{"formula": "intermetallic Ti₅V₇", "sg": "No. 164", "case": "(101̄0) surface plane, 4.3 Å film", "xc": "r2SCAN", "⟨dNN⟩ [Å]": 2.491, "vertical distance between the film's topmost and bottommost nuclei [Å]": 2.711, "minimum atomic pair distance r_min [Å]": 2.367}
{"formula": "intermetallic TiTa₂Ru₄Al", "sg": "No. 166", "case": "(112̄0) surface plane, 8.7 Å film", "xc": "r2SCAN", "⟨dNN⟩ [Å]": 2.587, "vertical distance between the film's topmost and bottommost nuclei [Å]": 6.738, "minimum atomic pair distance r_min [Å]": 2.516}
{"formula": "YFBr2", "sg": "Immm", "case": "sheet, 2 layers", "xc": "HSE06+D3", "⟨dNN⟩ [Å]": 2.482, "z_max − z_min of the atomic positions [Å]": 10.56, "average interlayer spacing [Å]": 6.722}
{"formula": "intermetallic Mg₂AuAg", "sg": "No. 225", "case": "(110) surface plane, 4.6 Å film", "xc": "r2SCAN", "⟨dNN⟩ [Å]": 2.776, "vertical distance between the film's topmost and bottommost nuclei [Å]": 2.514, "minimum atomic pair distance r_min [Å]": 2.758}
{"formula": "Hg₂ZnSeTe₂", "sg": "No. 8", "case": "(010) surface plane, 8.8 Å film", "xc": "r2SCAN", "⟨dNN⟩ [Å]": 2.563, "vertical distance between the film's topmost and bottommost nuclei [Å]": 7.335, "minimum atomic pair distance r_min [Å]": 2.391}
{"formula": "rutile SnO₂", "case": "(101) surface plane, 5.3 Å film", "xc": "HSE06", "⟨dNN⟩ [Å]": 1.989, "vertical distance between the film's topmost and bottommost nuclei [Å]": 4.292, "minimum atomic pair distance r_min [Å]": 1.958}
{"formula": "intermetallic WCo₃", "case": "(100) slab, about 8 Å thick ({0001} on the underlying hexagonal axes), with Ir for the outermost Co", "xc": "PBEsol", "⟨dNN⟩ [Å]": 2.492, "z_max − z_min of the atomic positions [Å]": 6.479, "shortest interatomic distance between a substituted site and the remainder of the film [Å]": 2.537}
{"formula": "SrYZn2Ga2", "sg": "P-3m1", "case": "(11-20) surface, 6.7 Å film", "xc": "r2SCAN", "⟨dNN⟩ [Å]": 2.767, "vertical distance between the film's topmost and bottommost nuclei [Å]": 4.752, "minimum atomic pair distance r_min [Å]": 2.541}
{"formula": "LaCO", "sg": "C2/m", "case": "(010) surface, 7.9 Å film", "xc": "r2SCAN", "⟨dNN⟩ [Å]": 1.941, "vertical distance between the film's topmost and bottommost nuclei [Å]": 6.113, "minimum atomic pair distance r_min [Å]": 1.252}
{"formula": "ordered WS₁.₅Te₀.₅", "sg": "No. 8", "case": "nanosheet, 1 layer", "xc": "r2SCAN+D3(BJ)", "⟨dNN⟩ [Å]": 2.454, "z_max − z_min of the atomic positions [Å]": 3.496, "length of lattice vector a [Å]": 3.260, "unit cell dimension b [Å]": 5.608}
{"formula": "intermetallic MgSc₂Au₄In", "sg": "No. 166", "case": "(112̄0) surface plane, 11.7 Å film", "xc": "r2SCAN", "⟨dNN⟩ [Å]": 2.816, "vertical distance between the film's topmost and bottommost nuclei [Å]": 9.678, "minimum atomic pair distance r_min [Å]": 2.760}
{"formula": "TiCl3", "sg": "C2/c", "case": "sheet, 1 layer", "xc": "r2SCAN+D3(BJ)", "⟨dNN⟩ [Å]": 2.384, "z_max − z_min of the atomic positions [Å]": 2.799, "length of lattice vector a [Å]": 6.109, "unit cell dimension b [Å]": 10.89}
{"formula": "In2HfO5", "case": "(001) film, about 11 Å thick (on the ordered crystal's own axes), with Ga for the outermost In", "xc": "PBEsol", "⟨dNN⟩ [Å]": 1.968, "z_max − z_min of the atomic positions [Å]": 8.337, "shortest interatomic distance between a substituted site and the remainder of the film [Å]": 1.775}
{"formula": "chromium tantalum carbide CrTaC₂", "sg": "No. 123", "case": "(110) surface plane, 10.8 Å film", "xc": "PBEsol", "remark": "doubtful", "⟨dNN⟩ [Å]": 2.073, "vertical distance between the film's topmost and bottommost nuclei [Å]": 8.675, "minimum atomic pair distance r_min [Å]": 1.919}
{"formula": "intermetallic Y₂ZnAl", "sg": "No. 123", "case": "(110) surface plane, 7.5 Å film", "xc": "r2SCAN", "⟨dNN⟩ [Å]": 3.058, "vertical distance between the film's topmost and bottommost nuclei [Å]": 5.010, "minimum atomic pair distance r_min [Å]": 2.998}
{"formula": "As₃Se₄", "sg": "No. 166", "case": "nanosheet, 1 layer", "xc": "r2SCAN+D3(BJ)", "⟨dNN⟩ [Å]": 2.650, "z_max − z_min of the atomic positions [Å]": 9.320, "length of lattice vector a [Å]": 3.884}
{"formula": "intermetallic NbNi₂", "case": "(001) slab, about 11 Å thick (on the ordered crystal's own axes), with Ti for the outermost Nb", "xc": "PBEsol", "⟨dNN⟩ [Å]": 2.461, "z_max − z_min of the atomic positions [Å]": 8.758, "shortest interatomic distance between a substituted site and the remainder of the film [Å]": 2.512}
{"formula": "Be2ZnTe3", "sg": "Cc", "case": "(010) surface, 18.3 Å film", "xc": "HSE06", "⟨dNN⟩ [Å]": 2.453, "vertical distance between the film's topmost and bottommost nuclei [Å]": 16.70, "minimum atomic pair distance r_min [Å]": 2.358}
{"formula": "NiCu3", "sg": "Pmmn", "case": "(001) surface, 4.3 Å film", "xc": "r2SCAN", "⟨dNN⟩ [Å]": 2.424, "vertical distance between the film's topmost and bottommost nuclei [Å]": 2.599, "minimum atomic pair distance r_min [Å]": 2.411}
{"formula": "Sc4GaGeC2", "sg": "P-6m2", "case": "(11-20) surface, 6.5 Å film", "xc": "r2SCAN", "⟨dNN⟩ [Å]": 2.254, "vertical distance between the film's topmost and bottommost nuclei [Å]": 4.809, "minimum atomic pair distance r_min [Å]": 2.118}
{"formula": "intermetallic Ag₂Al", "sg": "No. 11", "case": "(010) surface plane, 6.0 Å film", "xc": "r2SCAN", "⟨dNN⟩ [Å]": 2.638, "vertical distance between the film's topmost and bottommost nuclei [Å]": 4.478, "minimum atomic pair distance r_min [Å]": 2.622}
{"formula": "intermetallic Ag₂In", "sg": "No. 63", "case": "(001) surface plane, 7.2 Å film", "xc": "r2SCAN", "⟨dNN⟩ [Å]": 2.944, "vertical distance between the film's topmost and bottommost nuclei [Å]": 5.329, "minimum atomic pair distance r_min [Å]": 2.932}
{"formula": "intermetallic NiAuIn₄", "sg": "No. 123", "case": "(101) surface plane, 14.6 Å film", "xc": "r2SCAN", "⟨dNN⟩ [Å]": 2.686, "vertical distance between the film's topmost and bottommost nuclei [Å]": 12.92, "minimum atomic pair distance r_min [Å]": 2.623}
{"formula": "L12 Pd₃Ag", "case": "(111) surface plane, 4.5 Å film", "xc": "r2SCAN", "⟨dNN⟩ [Å]": 2.746, "vertical distance between the film's topmost and bottommost nuclei [Å]": 2.521, "minimum atomic pair distance r_min [Å]": 2.728}